compound	symmetry	case	functional	volume strain εV [%]
In3Al4P3As4	R3m	at 4.5 GPa	PBEsol	-5.554